DFT (r2SCAN) gives CaPb3Ge2O8 in C2 (+0.5% uniaxial strain along [010]) an effective mass of electrons of 1.28 mₑ.